First-principles data

[rev-vdW-DF2] loss of one H atom from adsorbed Ir(CH2CHCH2)(CO)3 to the Ir(111) surface, leaving Ir(CH2CHCH)(CO)3* and H*, at a NH precoverage of 5.6 per nm², surface cell area 1.61 nm² (remark: the layer has a lower arrangement that the search missed; the barrier may be far too high, as the path may not begin at the reactant's lowest pose; the layer rearranges into a higher form than its reference, and a lower one may exist; the search may have missed a lower arrangement of the layer): C–H distance in the transition state, breaking bond = 1.50 angstrom, rigid-slab imaginary frequency at the first-order saddle point, given as a positive number = 729 cm-1, net Bader charge on the adsorbate in the activated complex = -0.76 e, ΔE_ZPE‡ for the forward reaction = -0.17 eV
[rev-vdW-DF2] the reaction cyclo[C(CH2O)CHCHCHCH]* → cyclo[C(CHO)CHCHCHCH]* + H* on Rh(100): C–H distance in the transition state, breaking bond = 1.64 angstrom, rigid-slab imaginary frequency at the first-order saddle point, given as a positive number = 706 cm-1, net Bader charge on the adsorbate in the activated complex = -0.51 e, ΔE_ZPE‡ for the forward reaction = -0.19 eV
[rev-vdW-DF2] step Ru(acac)3* → Ru(CH3C(O)CHC(CH2)O)(acac)2* + H* on the (0001) face of ruthenium precovered by 23.9 B atoms per nm², 1.59 nm² cell, acac: acetylacetonate (remark: the surface itself rearranges; the layer rearranges into a lower form than its reference; the search may have missed a lower arrangement of the layer): C–H distance in the transition state, breaking bond = 1.80 angstrom, rigid-slab imaginary frequency at the first-order saddle point, given as a positive number = 586 cm-1, net Bader charge on the adsorbate in the activated complex = -0.96 e, ΔE_ZPE‡ for the forward reaction = -0.17 eV
[rev-vdW-DF2] reaction Zr(CH3CH(CH2)CH3)Br3* → Zr(CH3C(CH2)CH3)Br3* + H* on Al-terminated D023-ZrAl3(110) (remark: the barrier may be too low, as DFT didn't follow the whole path): C–H distance in the transition state, breaking bond = 1.50 angstrom, rigid-slab imaginary frequency at the first-order saddle point, given as a positive number = 564 cm-1, net Bader charge on the adsorbate in the activated complex = -1.18 e, ΔE_ZPE‡ for the forward reaction = -0.13 eV